Relaxed structures from a DFT study of an ordered alloy with Sc on 1 of 8 Ti sites in TiN (Fm-3m); neutral Ti7ScN8 cell of symmetry Fm-3m, in tension along [100]

They can include metastable forms, forms that only their symmetry keeps from distorting, and reference structures, such as a clean host or a free molecule. Many lattices were held, and may come from another functional.

The crystal with its guest (Ti7ScN8), relaxed in r2SCAN with the lattice free:
{"group": "Fm-3m", "cell": {"a": 8.521}, "sites": [["N", "8c", 0.25, 0.25, 0.25], ["N", "24e", 0, 0, 0.2541], ["Sc", "4a", 0, 0, 0], ["Ti", "4b", 0, 0, 0.5], ["Ti", "24d", 0, 0.25, 0.25]]}

The crystal with its guest (Ti7ScN8), relaxed in r2SCAN with its tensile strain held at 1% and its other strains free:
{"group": "I4/mmm", "cell": {"a": 6.015, "c": 8.606}, "sites": [["N", "4d", 0, 0.5, 0.25], ["N", "4e", 0, 0, 0.254], ["N", "8h", 0.2459, 0.2459, 0.5], ["Sc", "2a", 0, 0, 0], ["Ti", "2b", 0, 0, 0.5], ["Ti", "4c", 0, 0.5, 0], ["Ti", "8f", 0.25, 0.25, 0.25]]}

The crystal with its guest (Ti7ScN8), relaxed in r2SCAN with its tensile strain held at 2.5% and its other strains free:
{"group": "I4/mmm", "cell": {"a": 5.999, "c": 8.734}, "sites": [["N", "4d", 0, 0.5, 0.25], ["N", "4e", 0, 0, 0.2539], ["N", "8h", 0.2458, 0.2458, 0.5], ["Sc", "2a", 0, 0, 0], ["Ti", "2b", 0, 0, 0.5], ["Ti", "4c", 0, 0.5, 0], ["Ti", "8f", 0.25, 0.25, 0.25]]}

The crystal with its guest (Ti7ScN8), relaxed in r2SCAN with its tensile strain held at 5% and its other strains free:
{"group": "I4/mmm", "cell": {"a": 5.976, "c": 8.947}, "sites": [["N", "4d", 0, 0.5, 0.25], ["N", "4e", 0, 0, 0.2537], ["N", "8h", 0.2456, 0.2456, 0.5], ["Sc", "2a", 0, 0, 0], ["Ti", "2b", 0, 0, 0.5], ["Ti", "4c", 0, 0.5, 0], ["Ti", "8f", 0.25, 0.25, 0.25]]}

The crystal with its guest (Ti7ScN8), relaxed in r2SCAN with its tensile strain held at 7.5% and its other strains free:
{"group": "I4/mmm", "cell": {"a": 5.954, "c": 9.16}, "sites": [["N", "4d", 0, 0.5, 0.25], ["N", "4e", 0, 0, 0.2536], ["N", "8h", 0.2456, 0.2456, 0.5], ["Sc", "2a", 0, 0, 0], ["Ti", "2b", 0, 0, 0.5], ["Ti", "4c", 0, 0.5, 0], ["Ti", "8f", 0.25, 0.25, 0.25]]}

The crystal with its guest (Ti7ScN8), relaxed in r2SCAN with its tensile strain held at 10% and its other strains free:
{"group": "I4/mmm", "cell": {"a": 5.937, "c": 9.373}, "sites": [["N", "4d", 0, 0.5, 0.25], ["N", "4e", 0, 0, 0.2534], ["N", "8h", 0.2455, 0.2455, 0.5], ["Sc", "2a", 0, 0, 0], ["Ti", "2b", 0, 0, 0.5], ["Ti", "4c", 0, 0.5, 0], ["Ti", "8f", 0.25, 0.25, 0.25]]}

The crystal with its guest (Ti7ScN8), relaxed in r2SCAN with its tensile strain held at 12.5% and its other strains free:
{"group": "I4/mmm", "cell": {"a": 5.918, "c": 9.586}, "sites": [["N", "4d", 0, 0.5, 0.25], ["N", "4e", 0, 0, 0.2533], ["N", "8h", 0.2454, 0.2454, 0.5], ["Sc", "2a", 0, 0, 0], ["Ti", "2b", 0, 0, 0.5], ["Ti", "4c", 0, 0.5, 0], ["Ti", "8f", 0.25, 0.25, 0.25]]}

The crystal with its guest (Ti7ScN8), relaxed in r2SCAN with its tensile strain held at 17.5% and its other strains free:
{"group": "I4/mmm", "cell": {"a": 5.88, "c": 10.012}, "sites": [["N", "4d", 0, 0.5, 0.25], ["N", "4e", 0, 0, 0.2527], ["N", "8h", 0.2451, 0.2451, 0.5], ["Sc", "2a", 0, 0, 0], ["Ti", "2b", 0, 0, 0.5], ["Ti", "4c", 0, 0.5, 0], ["Ti", "8f", 0.25, 0.25, 0.25]]}

The crystal with its guest (Ti7ScN8), relaxed in r2SCAN with its tensile strain held at 20% and its other strains free:
{"group": "I4/mmm", "cell": {"a": 5.864, "c": 10.225}, "sites": [["N", "4d", 0, 0.5, 0.25], ["N", "4e", 0, 0, 0.2522], ["N", "8h", 0.245, 0.245, 0.5], ["Sc", "2a", 0, 0, 0], ["Ti", "2b", 0, 0, 0.5], ["Ti", "4c", 0, 0.5, 0], ["Ti", "8f", 0.25, 0.25, 0.25]]}

The crystal with its guest (Ti7ScN8), relaxed in r2SCAN with its tensile strain held at 15% and its other strains free:
{"group": "I4/mmm", "cell": {"a": 5.899, "c": 9.799}, "sites": [["N", "4d", 0, 0.5, 0.25], ["N", "4e", 0, 0, 0.2527], ["N", "8h", 0.2452, 0.2452, 0.5], ["Sc", "2a", 0, 0, 0], ["Ti", "2b", 0, 0, 0.5], ["Ti", "4c", 0, 0.5, 0], ["Ti", "8f", 0.25, 0.25, 0.25]]}

The crystal with its guest (Ti7ScN8), relaxed in PBEsol with the lattice free:
{"group": "Fm-3m", "cell": {"a": 8.464}, "sites": [["N", "8c", 0.25, 0.25, 0.25], ["N", "24e", 0, 0, 0.254], ["Sc", "4a", 0, 0, 0], ["Ti", "4b", 0, 0, 0.5], ["Ti", "24d", 0, 0.25, 0.25]]}

The crystal with its guest (Ti7ScN8), relaxed in PBEsol with its tensile strain held at 1% and its other strains free:
{"group": "I4/mmm", "cell": {"a": 5.976, "c": 8.549}, "sites": [["N", "4d", 0, 0.5, 0.25], ["N", "4e", 0, 0, 0.254], ["N", "8h", 0.246, 0.246, 0.5], ["Sc", "2a", 0, 0, 0], ["Ti", "2b", 0, 0, 0.5], ["Ti", "4c", 0, 0.5, 0], ["Ti", "8f", 0.25, 0.25, 0.25]]}

The crystal with its guest (Ti7ScN8), relaxed in PBEsol with its tensile strain held at 2.5% and its other strains free:
{"group": "I4/mmm", "cell": {"a": 5.961, "c": 8.676}, "sites": [["N", "4d", 0, 0.5, 0.25], ["N", "4e", 0, 0, 0.2539], ["N", "8h", 0.2459, 0.2459, 0.5], ["Sc", "2a", 0, 0, 0], ["Ti", "2b", 0, 0, 0.5], ["Ti", "4c", 0, 0.5, 0], ["Ti", "8f", 0.25, 0.25, 0.25]]}

The crystal with its guest (Ti7ScN8), relaxed in PBEsol with its tensile strain held at 5% and its other strains free:
{"group": "I4/mmm", "cell": {"a": 5.94, "c": 8.888}, "sites": [["N", "4d", 0, 0.5, 0.25], ["N", "4e", 0, 0, 0.2538], ["N", "8h", 0.2457, 0.2457, 0.5], ["Sc", "2a", 0, 0, 0], ["Ti", "2b", 0, 0, 0.5], ["Ti", "4c", 0, 0.5, 0], ["Ti", "8f", 0.25, 0.25, 0.25]]}

The crystal with its guest (Ti7ScN8), relaxed in PBEsol with its tensile strain held at 7.5% and its other strains free:
{"group": "I4/mmm", "cell": {"a": 5.919, "c": 9.099}, "sites": [["N", "4d", 0, 0.5, 0.25], ["N", "4e", 0, 0, 0.2538], ["N", "8h", 0.2456, 0.2456, 0.5], ["Sc", "2a", 0, 0, 0], ["Ti", "2b", 0, 0, 0.5], ["Ti", "4c", 0, 0.5, 0], ["Ti", "8f", 0.25, 0.25, 0.25]]}

The crystal with its guest (Ti7ScN8), relaxed in PBEsol with its tensile strain held at 10% and its other strains free:
{"group": "I4/mmm", "cell": {"a": 5.902, "c": 9.311}, "sites": [["N", "4d", 0, 0.5, 0.25], ["N", "4e", 0, 0, 0.2537], ["N", "8h", 0.2455, 0.2455, 0.5], ["Sc", "2a", 0, 0, 0], ["Ti", "2b", 0, 0, 0.5], ["Ti", "4c", 0, 0.5, 0], ["Ti", "8f", 0.25, 0.25, 0.25]]}

The crystal with its guest (Ti7ScN8), relaxed in PBEsol with its tensile strain held at 12.5% and its other strains free:
{"group": "I4/mmm", "cell": {"a": 5.885, "c": 9.523}, "sites": [["N", "4d", 0, 0.5, 0.25], ["N", "4e", 0, 0, 0.2537], ["N", "8h", 0.2455, 0.2455, 0.5], ["Sc", "2a", 0, 0, 0], ["Ti", "2b", 0, 0, 0.5], ["Ti", "4c", 0, 0.5, 0], ["Ti", "8f", 0.25, 0.25, 0.25]]}

The crystal with its guest (Ti7ScN8), relaxed in PBEsol with its tensile strain held at 17.5% and its other strains free:
{"group": "I4/mmm", "cell": {"a": 5.849, "c": 9.946}, "sites": [["N", "4d", 0, 0.5, 0.25], ["N", "4e", 0, 0, 0.2532], ["N", "8h", 0.2452, 0.2452, 0.5], ["Sc", "2a", 0, 0, 0], ["Ti", "2b", 0, 0, 0.5], ["Ti", "4c", 0, 0.5, 0], ["Ti", "8f", 0.25, 0.25, 0.25]]}

The crystal with its guest (Ti7ScN8), relaxed in PBEsol with its tensile strain held at 15% and its other strains free:
{"group": "I4/mmm", "cell": {"a": 5.866, "c": 9.734}, "sites": [["N", "4d", 0, 0.5, 0.25], ["N", "4e", 0, 0, 0.2531], ["N", "8h", 0.2453, 0.2453, 0.5], ["Sc", "2a", 0, 0, 0], ["Ti", "2b", 0, 0, 0.5], ["Ti", "4c", 0, 0.5, 0], ["Ti", "8f", 0.25, 0.25, 0.25]]}

The crystal with its guest (Ti7ScN8), relaxed in RPBE with the lattice free:
{"group": "Fm-3m", "cell": {"a": 8.605}, "sites": [["N", "8c", 0.25, 0.25, 0.25], ["N", "24e", 0, 0, 0.254], ["Sc", "4a", 0, 0, 0], ["Ti", "4b", 0, 0, 0.5], ["Ti", "24d", 0, 0.25, 0.25]]}

The crystal with its guest (Ti7ScN8), relaxed in RPBE with its tensile strain held at 1% and its other strains free:
{"group": "I4/mmm", "cell": {"a": 6.073, "c": 8.691}, "sites": [["N", "4d", 0, 0.5, 0.25], ["N", "4e", 0, 0, 0.2539], ["N", "8h", 0.246, 0.246, 0.5], ["Sc", "2a", 0, 0, 0], ["Ti", "2b", 0, 0, 0.5], ["Ti", "4c", 0, 0.5, 0], ["Ti", "8f", 0.25, 0.25, 0.25]]}

The crystal with its guest (Ti7ScN8), relaxed in RPBE with its tensile strain held at 2.5% and its other strains free:
{"group": "I4/mmm", "cell": {"a": 6.057, "c": 8.82}, "sites": [["N", "4d", 0, 0.5, 0.25], ["N", "4e", 0, 0, 0.2538], ["N", "8h", 0.2459, 0.2459, 0.5], ["Sc", "2a", 0, 0, 0], ["Ti", "2b", 0, 0, 0.5], ["Ti", "4c", 0, 0.5, 0], ["Ti", "8f", 0.25, 0.25, 0.25]]}

The crystal with its guest (Ti7ScN8), relaxed in RPBE with its tensile strain held at 5% and its other strains free:
{"group": "I4/mmm", "cell": {"a": 6.033, "c": 9.035}, "sites": [["N", "4d", 0, 0.5, 0.25], ["N", "4e", 0, 0, 0.2537], ["N", "8h", 0.2457, 0.2457, 0.5], ["Sc", "2a", 0, 0, 0], ["Ti", "2b", 0, 0, 0.5], ["Ti", "4c", 0, 0.5, 0], ["Ti", "8f", 0.25, 0.25, 0.25]]}

The crystal with its guest (Ti7ScN8), relaxed in RPBE with its tensile strain held at 7.5% and its other strains free:
{"group": "I4/mmm", "cell": {"a": 6.011, "c": 9.25}, "sites": [["N", "4d", 0, 0.5, 0.25], ["N", "4e", 0, 0, 0.2535], ["N", "8h", 0.2456, 0.2456, 0.5], ["Sc", "2a", 0, 0, 0], ["Ti", "2b", 0, 0, 0.5], ["Ti", "4c", 0, 0.5, 0], ["Ti", "8f", 0.25, 0.25, 0.25]]}

The crystal with its guest (Ti7ScN8), relaxed in RPBE with its tensile strain held at 10% and its other strains free:
{"group": "I4/mmm", "cell": {"a": 5.991, "c": 9.465}, "sites": [["N", "4d", 0, 0.5, 0.25], ["N", "4e", 0, 0, 0.2533], ["N", "8h", 0.2455, 0.2455, 0.5], ["Sc", "2a", 0, 0, 0], ["Ti", "2b", 0, 0, 0.5], ["Ti", "4c", 0, 0.5, 0], ["Ti", "8f", 0.25, 0.25, 0.25]]}

The crystal with its guest (Ti7ScN8), relaxed in RPBE with its tensile strain held at 12.5% and its other strains free:
{"group": "I4/mmm", "cell": {"a": 5.973, "c": 9.68}, "sites": [["N", "4d", 0, 0.5, 0.25], ["N", "4e", 0, 0, 0.2532], ["N", "8h", 0.2454, 0.2454, 0.5], ["Sc", "2a", 0, 0, 0], ["Ti", "2b", 0, 0, 0.5], ["Ti", "4c", 0, 0.5, 0], ["Ti", "8f", 0.25, 0.25, 0.25]]}

The crystal with its guest (Ti7ScN8), relaxed in RPBE with its tensile strain held at 15% and its other strains free:
{"group": "I4/mmm", "cell": {"a": 5.951, "c": 9.895}, "sites": [["N", "4d", 0, 0.5, 0.25], ["N", "4e", 0, 0, 0.2529], ["N", "8h", 0.2453, 0.2453, 0.5], ["Sc", "2a", 0, 0, 0], ["Ti", "2b", 0, 0, 0.5], ["Ti", "4c", 0, 0.5, 0], ["Ti", "8f", 0.25, 0.25, 0.25]]}

The crystal with its guest (Ti7ScN8), relaxed in RPBE with its tensile strain held at 17.5% and its other strains free:
{"group": "I4/mmm", "cell": {"a": 5.933, "c": 10.11}, "sites": [["N", "4d", 0, 0.5, 0.25], ["N", "4e", 0, 0, 0.2526], ["N", "8h", 0.2452, 0.2452, 0.5], ["Sc", "2a", 0, 0, 0], ["Ti", "2b", 0, 0, 0.5], ["Ti", "4c", 0, 0.5, 0], ["Ti", "8f", 0.25, 0.25, 0.25]]}

The crystal with its guest (Ti7ScN8), relaxed in RPBE with its tensile strain held at 13.7% and its other strains free:
{"group": "I4/mmm", "cell": {"a": 5.962, "c": 9.783}, "sites": [["N", "4d", 0, 0.5, 0.25], ["N", "4e", 0, 0, 0.253], ["N", "8h", 0.2454, 0.2454, 0.5], ["Sc", "2a", 0, 0, 0], ["Ti", "2b", 0, 0, 0.5], ["Ti", "4c", 0, 0.5, 0], ["Ti", "8f", 0.25, 0.25, 0.25]]}
